Co2Ni5RuGe2Si6 (space group No. 1) / MACE-MPA-0 (machine-learned potential) / volume 11.8 Å³ per atom
Sr2MgAu4Ge3 (space group No. 115), Ni_Au (site 1 of 3), on 1 of 16 sublattice sites / HISS / electronic density of states near the Fermi level (within about 0.4 eV) 0.322 states/eV per atom
CmCdO2 (space group No. 123) / TM / maximum site-projected spin moment 6.592 μ_B
Mg3Zn8Sn (space group No. 156), neutral Mg_Zn (site 2 of 4), periodic cell with 36 atoms / DFT (PBEsol) / electronic density of states near the Fermi level (within about 0.4 eV) 0.297 states/eV per atom
LiBeN(0 0 1) surface (space group No. 14), 9.4 Å thick film / hybrid DFT (HSE06) / valence band maximum below the vacuum level 5.71 eV
Ti3AgTe6 (space group R-3), (11-20) surface, 9.8 Å film / HSEsol (remark: doubtful: it includes the strain energy of another functional's geometry) / specific surface energy 0.45 J/m^2
InAlTe3(1 0 0) surface (space group No. 14), 12.4 Å thick film / HSE03 / theoretical E_g^dir 1.493 eV
Cu3AgN4C4O4 (space group P-1) / rev-vdW-DF2 / median of the optical transition energies 4.614 eV / directional harmonic mean hole mass ⟨1/m_h*⟩⁻¹ 1.484 mₑ
MgRhSi2 (space group No. 63) / DFT (r2SCAN) / lattice parameter a 3.732 Å / b 8.941 Å / unit cell dimension c 7.238 Å
CsBrF6(11-20) surface (space group No. 166), 8.6 Å thick film / PBEsol+D3 / electron affinity (EA) 4.43 eV
Y4SbAsSe2 (space group P2/m), W substituting for Sb, 1 in 4 / hybrid DFT (HSE06) / electronic density of states near the Fermi level (within about 0.4 eV) 0.329 states/eV per atom
MoWRu4Ni4 (space group No. 38) / DFT (r2SCAN) / transverse elastic wave velocity in the polycrystal 3.019 km/s / Debye temperature from elastic wave velocities 430.8 K
LiLuPdGe (space group No. 216), neutral V_Ge, 32-site supercell, all Δμ = 0 relative to the elemental phases / MACE-MPA-0+D3(BJ) (machine-learned potential) / formation enthalpy 3.90 eV
FeCo3 (space group P4/nmm), neutral Fe vacancy, 32-atom cell, Fe-rich / r2SCAN+rVV10 / formation enthalpy 2.62 eV
Lu2MoWN6 (space group No. 146) / DFT (LDA) / CBM effective mass 0.57 mₑ
MoZnInF6(11-20) surface (space group No. 149), 8.2 Å thick film / DFT (r2SCAN) / electron affinity (EA) 3.52 eV
SrTiP2O8 (space group No. 15) / PBEsol+DMFT / largest local d moment surviving at long times in the paramagnet 0.032 μ_B / maximum instantaneous local moment of a d shell 1.159 μ_B
NaAlPb2O6 (space group No. 146) / SevenNet-0 (machine-learned potential) / bulk elastic modulus 92 GPa
Y3Au2Zn (space group No. 123) / MGGAC / electronic density of states near the Fermi level (within about 0.2 eV) 0.622 states/eV per atom
TiPdZnAl(1 1 0) surface (space group No. 216), 4.4 Å thick film / DFT (r2SCAN) / electron work function 4.45 eV
HfW2O8 (space group No. 164), two-dimensional crystal, thickness 1 layer / TASK / valence band maximum below the vacuum level 9.53 eV
La2PtSn2 (space group C2/m), (010) surface, 4.6 Å film / DFT (r2SCAN) / electron work function 2.94 eV
M'-GdTaO4 / mTASK / maximum site-projected spin moment 6.773 μ_B
Nb4Ru5Ir (space group P-1), (100) surface, 8.9 Å film / DFT (r2SCAN) / average nearest-neighbor distance 2.544 Å / film thickness t from the outermost nuclear positions 7.621 Å / shortest interatomic contact 2.414 Å